Simulation summary

compound  space group  case  method  remark  result
cubic MnFe3 intermetallic  Pm-3m  +1% equibiaxial strain in (001)  MACE-MPA-0 (machine-learned potential)  -  energy relative to the unstrained cell 1.269 meV/atom; mean in-plane stress, positive in tension 1.804 GPa
trigonal hafnium titanium aluminum nitride (HfTi3AlN3)  P-3m1  uniaxial strain ∥ [0001]: -1%  PBE  -  energy relative to the unstrained cell 1.193 meV/atom; uniaxial stress, positive in tension -3.097 GPa
monoclinic ordered Sn0.2Ge0.8Se  Cm  -3% equibiaxial strain in (001)  MACE-MPA-0 (machine-learned potential)  -  energy relative to the unstrained cell 7.179 meV/atom; mean in-plane stress, positive in tension -1.452 GPa
cubic LiCa2Mg intermetallic  Fm-3m  -0.5% equibiaxial strain in (001)  PET-OMAD-S (machine-learned potential)  -  energy relative to the unstrained cell 0.124 meV/atom; mean in-plane stress, positive in tension -0.129 GPa
monoclinic S3Sb2  C2/m  under biaxial strain of +3% in the (001) plane, other dimensions fixed  PBE+D3(BJ)  -  energy relative to the unstrained cell 10.77 meV/atom; mean in-plane stress, positive in tension 2.213 GPa
CaBe2Ge2-type As2LaNi2  -  -1.2% equibiaxial strain in (001)  PET-OMat-S (machine-learned potential)  -  energy relative to the unstrained cell 2.266 meV/atom; mean in-plane stress, positive in tension -1.801 GPa
wurtzite ClCu  -  under biaxial strain of +1% in the (0001) plane, other dimensions fixed  PW91  -  energy relative to the unstrained cell 1.244 meV/atom; mean in-plane stress, positive in tension 0.958 GPa
trigonal ordered Mg0.5Zn0.5O  P3m1  uniaxial strain ∥ [11-20]: +3%  MACE-MPA-0 (machine-learned potential)  -  energy relative to the unstrained cell 3.896 meV/atom; uniaxial stress, positive in tension 3.305 GPa
rhombohedral ordered CdSe0.5Te0.5  R3m  -1% equibiaxial strain in (0001)  PBE+D3(BJ)  -  energy relative to the unstrained cell 1.431 meV/atom; mean in-plane stress, positive in tension -0.727 GPa
rhombohedral CdPbSeTe  R3m  uniaxial strain ∥ [11-20]: -1.5%  SevenNet-0 (machine-learned potential)  -  energy relative to the unstrained cell 0.708 meV/atom; uniaxial stress, positive in tension -0.527 GPa
monoclinic Ge3PbSi2  Cm  under biaxial strain of +2.25% in the (100) plane, other dimensions fixed  MACE-MPA-0 (machine-learned potential)  -  energy relative to the unstrained cell 8.482 meV/atom; mean in-plane stress, positive in tension 2.269 GPa
orthorhombic iridium molybdenum oxide (IrMoO5)  Amm2  -2.4% equibiaxial strain in (001)  r2SCAN  doubtful  energy relative to the unstrained cell 29.48 meV/atom